According to r2SCAN, hexagonal calcium nickel zinc phosphide (Ca$_{2}$NiZn$_{2}$P$_{3}$) [P6$_{3}$/mmc] has a states at the Fermi level of 0.25 per eV per atom.